Computed values

Task: estimate the PET-OMat-S (machine-learned potential) result for orthorhombic Ta2HfSi6 (space group C222).
Answer: lowest zone-center optical phonon frequency (negative if imaginary) 92.84 cm⁻¹

Task: estimate the MACE-MPA-0 (machine-learned potential) result for KAlSn2O6 (space group P4/mmm).
Answer: lowest zone-center optical phonon frequency (negative if imaginary) -350.8 cm⁻¹

Task: estimate the PBEsol result for tetragonal tantalum digermanide (TaGe2) (space group I4/mmm) (uniaxial ε_[100] = +3%, ε⊥ = 0).
Answer: lowest zone-center optical phonon frequency (negative if imaginary) 154.7 cm⁻¹

Task: estimate the LDA result for C11b NbSi2 (space group I4/mmm) (-0.5% biaxial strain in the (001) plane).
Answer: lowest zone-center optical phonon frequency (negative if imaginary) 273.7 cm⁻¹

Task: estimate the PBE result for tetragonal Ti2CN (space group P4/mmm).
Answer: lowest zone-center optical phonon frequency (negative if imaginary) 287.8 cm⁻¹

Task: estimate the PET-OMAD-S (machine-learned potential) result for AgAsO2 (space group P4mm) (at 1.5 GPa).
Answer: lowest zone-center optical phonon frequency (negative if imaginary) -104.8 cm⁻¹

Task: estimate the SevenNet-0 (machine-learned potential) result for hexagonal titanium monoaluminide (TiAl) (space group P-6m2) (at 8 gigapascals).
Answer: lowest zone-center optical phonon frequency (negative if imaginary) 136.0 cm⁻¹

Q: What does MACE-MPA-0+D3(BJ) (machine-learned potential) give for monoclinic BST 50/50 (BaSrTi2O6) (space group Cm) (biaxially strained by -1% in the (001) plane)?
A: The lowest zone-center optical phonon frequency (negative if imaginary) is -64.74 cm⁻¹.

Q: What does PET-OMat-S (machine-learned potential) give for ZrWTe8 (space group P422)?
A: The lowest zone-center optical phonon frequency (negative if imaginary) is 63.84 cm⁻¹.

Q: What does PET-OMat-S (machine-learned potential) give for MgCdSSe (space group R3m) (-1.2% uniaxial strain along [0001])?
A: The lowest zone-center optical phonon frequency (negative if imaginary) is 47.16 cm⁻¹.

Task: estimate the r²SCAN result for ReO3-type tungstia (ε_biax = +1% in the (001) plane, all other strains zero).
Answer: lowest zone-center optical phonon frequency (negative if imaginary) -321.4 cm⁻¹

Task: estimate the PBE result for hexagonal MoNiP2 (space group P63/mmc) (+1.2% strain applied along the [0001] axis).
Answer: lowest zone-center optical phonon frequency (negative if imaginary) 115.0 cm⁻¹

Task: estimate the PET-MAD-S 1.6 (machine-learned potential) result for Ti2TaHfSi4 (space group Pmmm).
Answer: lowest zone-center optical phonon frequency (negative if imaginary) -88.81 cm⁻¹

Q: What does PBEsol give for trigonal germanium carbide (GeC) (space group P3m1) (biaxially strained by -1.5% in the (0001) plane)?
A: The lowest zone-center optical phonon frequency (negative if imaginary) is 101.8 cm⁻¹.

Task: estimate the PBEsol result for WC-type HfS (space group P-6m2).
Answer: lowest zone-center optical phonon frequency (negative if imaginary) 314.8 cm⁻¹

Q: What does MACE-MPA-0 (machine-learned potential) give for cubic Al2CoRu (space group Fm-3m)?
A: The lowest zone-center optical phonon frequency (negative if imaginary) is 219.6 cm⁻¹.

Q: What does PET-OMat-S (machine-learned potential) give for cubic antiperovskite Ba3NAs (-0.5% strain applied along the [111] axis)?
A: The lowest zone-center optical phonon frequency (negative if imaginary) is -134.2 cm⁻¹.

Task: estimate the MACE-MPA-0 (machine-learned potential) result for trigonal NiTi2CN2 (space group P3m1).
Answer: lowest zone-center optical phonon frequency (negative if imaginary) 60.64 cm⁻¹

Q: What does PET-MAD-S 1.6 (machine-learned potential) give for hexagonal MoTiLa2N4 (space group P-6m2)?
A: The lowest zone-center optical phonon frequency (negative if imaginary) is 77.01 cm⁻¹.

Q: What does PBEsol give for trigonal Hg2SeTe (space group P3m1) (uniaxial ε_[11-20] = +3%, ε⊥ = 0)?
A: The lowest zone-center optical phonon frequency (negative if imaginary) is 19.44 cm⁻¹.

Q: What does PBEsol give for orthorhombic SnAgAu2 (space group Amm2)?
A: The lowest zone-center optical phonon frequency (negative if imaginary) is 44.26 cm⁻¹.

Task: estimate the PBE result for wurtzite GaAs (space group P63mc).
Answer: lowest zone-center optical phonon frequency (negative if imaginary) 54.97 cm⁻¹

Task: estimate the SevenNet-l3i5 (machine-learned potential) result for an isolated sheet of molybdenum(IV) selenide (MoSe2).
Answer: lowest zone-center optical phonon frequency (negative if imaginary) 131.0 cm⁻¹

Q: What does LDA give for cubic CrKH3 (space group Pm-3m)?
A: The lowest zone-center optical phonon frequency (negative if imaginary) is 191.0 cm⁻¹.

Task: estimate the PET-OMat-S (machine-learned potential) result for monoclinic VTi3O6 (space group Pm) (remark: doubtful: it relaxed to a cell whose proportions differ from the given one's by over 8%).
Answer: lowest zone-center optical phonon frequency (negative if imaginary) 94.68 cm⁻¹

Task: estimate the SevenNet-l3i5 (machine-learned potential) result for monoclinic Sn2CaBaO6 (space group Pm).
Answer: lowest zone-center optical phonon frequency (negative if imaginary) -83.39 cm⁻¹

Q: What does PET-OMat-S (machine-learned potential) give for hexagonal SrLi4 (space group P63/mmc)?
A: The lowest zone-center optical phonon frequency (negative if imaginary) is 51.68 cm⁻¹.

Task: estimate the MACE-MPA-0 (machine-learned potential) result for an isolated sheet of CrOI (remark: not the ground state).
Answer: lowest zone-center optical phonon frequency (negative if imaginary) 40.53 cm⁻¹

Task: estimate the PW91 result for Na3CuBr4 (space group P-43m).
Answer: lowest zone-center optical phonon frequency (negative if imaginary) -34.88 cm⁻¹

Task: estimate the vdW-DF-C09 result for NiAs-type titanium monosulphide (uniaxial ε_[11-20] = +3%, ε⊥ = 0).
Answer: lowest zone-center optical phonon frequency (negative if imaginary) 236.6 cm⁻¹

Q: What does PBEsol give for trigonal Zn2MgO3 (space group P-3m1)?
A: The lowest zone-center optical phonon frequency (negative if imaginary) is 119.7 cm⁻¹ and the mean high-frequency relative permittivity is 4.470.

Q: What does PBEsol give for rhombohedral cadmium metatitanate (CdTiO3) (space group R3c)?
A: The lowest zone-center optical phonon frequency (negative if imaginary) is 93.10 cm⁻¹.